{"compound": "TiCoB (titanium cobalt boride)", "space_group": "P-62m", "system": "element: B", "method": "r2SCAN", "main component Vzz of the boron EFG tensor [10²¹ V/m²]": -0.29, "ηQ(B)": 0.00, "¹¹B quadrupolar coupling constant [MHz]": 0.28, "¹¹B nuclear quadrupole resonance (NQR) frequency [MHz]": 0.14}